First-principles data

At the r2SCAN+rVV10 shifted to the HSE06 gap level, C12H8N2O6S in Pmn21 shows an onset of direct absorption at 1 per μm of 3.96 eV, a theoretical onset above band gap of 0.04 eV, an onset of direct absorption at 10 per μm of 4.12 eV, a direct absorption at 589 nm of 0.00 per μm and an efficiency of an ideal solar cell 0.5 μm thick by direct absorption of 0.0 %.
According to r²SCAN, Pt6AlGe in P4/mmm has a plasma frequency of 3.02 eV, a rms Fermi velocity of 3.29 ×10⁵ m/s, a resistivity times mean free path of 19.0 ×10⁻¹⁶ Ω m², a lowest plasma frequency of 2.96 eV, a highest plasma frequency of 3.04 eV and a resistivity times mean free path along best axis of 18.8 ×10⁻¹⁶ Ω m².
At the r²SCAN level, Yb2ScTaO6 in P21/c shows an electrons per atom (filled shells, Ta 5d) of 2.5, a band centre from the valence band top (filled shells, Ta 5d) of -7.21 eV, an electrons per atom (filled shells, O 2p) of 4.9 and a band centre from the valence band top (filled shells, O 2p) of -5.99 eV.
According to r²SCAN, NbPt12In3 in P4/mmm has a plasma frequency of 2.80 eV, a rms Fermi velocity of 2.96 ×10⁵ m/s, a resistivity times mean free path of 20.7 ×10⁻¹⁶ Ω m², a lowest plasma frequency of 2.53 eV, a highest plasma frequency of 2.92 eV and a resistivity times mean free path along best axis of 18.8 ×10⁻¹⁶ Ω m².
At the r²SCAN level, Ir3Cu2 in R-3m shows a states at the Fermi level per eV per atom of its element (Ir 5d) of 0.99 and a states at the Fermi level per eV per atom of its element (Cu 3d) of 0.28.
According to r²SCAN, Ta3P6TeO24 in R3 has a magnetisation of 0.024 T.
At the r²SCAN level, MgPaUO6 in P-31c shows a sizes of spin moments (with spin-orbit coupling, U) of 0.83 μB and a net spin moment (with spin-orbit coupling) of 0.94 μB per formula unit.
At the HSE06 level, Ho4TiO4Se4 in C2/m (remark: 4f levels left out) shows a theoretical least direct gap of 1.22 eV.
According to r2SCAN+rVV10, RbCuPaS3 in Cmcm has an electron density of states mass of 9.1 m_e, an effective density of conduction states at 300 K of 6.9e+20 per cm³, a distance to the next conduction band of its spin of 0.00 eV, a hole mass of 39 m_e, a hole density of states mass of 22 m_e and an effective density of valence states at 300 K of 2.6e+21 per cm³.
At the r²SCAN level, MgMn4GaC2 in P-6m2 shows a states at the Fermi level of 0.30 per eV per atom.
At the r²SCAN level, Mg2CoIrGe2 in Ibam shows an electrons per atom (filled shells, Ge 4p) of 3.5 and a band centre from the Fermi level (filled shells, Ge 4p) of -3.76 eV.
According to r2SCAN+rVV10, FeNbS5 in P21/m has a mean Bader basin volume (Fe) of 9.7 Å³, a mean Bader basin volume (Nb) of 11.5 Å³ and a mean Bader basin volume (S) of 22.4 Å³.
According to r²SCAN, Sc2Te in Immm has a field gradient Vzz (Te) of 8.26 ×10²¹ V/m² and a field gradient's asymmetry (Te) of 0.75.
According to r²SCAN, Sc3CoRh2 in P4/mmm has a formation energy of -0.8 eV/atom.
According to r²SCAN, BiP3O9 in P21/c has a mean electron effective mass of 2.10 m_e.
At the r²SCAN level, Sr2HfGeO6 in P4/mmm shows an energy above hull of 69 meV/atom, a cohesive energy of 6.11 eV/atom, a density of 6.90 g/cm³ and a formation energy with spin-orbit coupling of -3.017 eV/atom.
According to r²SCAN, Bi2WO6 in Cmc21 has a mean electron effective mass of 1.50 m_e.
At the r²SCAN level, ordered Ba0.75Ca0.25Ag in P4/mmm shows a mean Bader basin volume (Ba) of 30.1 Å³, a mean Bader basin volume (Ca) of 15.6 Å³ and a mean Bader basin volume (Ag) of 36.7 Å³.
At the r²SCAN level, Cu9O2(PO4)4(OH)2 in P-1 shows a formation energy of -1.5 eV/atom.
According to r2SCAN+U, Cu3RuO6 in R-3 has a formation energy of -0.8 eV/atom.
At the r2SCAN+rVV10 level, NaTl2SbS4 in Pmn21 shows a volume of 30 Å³/atom.
At the r2SCAN+U level, FeAs2O6 in C2/m shows a mean electron effective mass of 0.37 m_e.
At the r²SCAN level, MnB in I41/amd shows a mean interband ε2 from 800 to 2500 nm of 35.
According to r²SCAN, La3Cu2In4 in C2/m has an electrons per atom (filled shells, La 5d) of 2.2, a band centre from the Fermi level (filled shells, La 5d) of -2.14 eV, an electrons per atom (filled shells, La 4f) of 0.1, a band centre from the Fermi level (filled shells, La 4f) of -1.43 eV, an electrons per atom (filled shells, Cu 3d) of 9.7 and a band centre from the Fermi level (filled shells, Cu 3d) of -2.98 eV.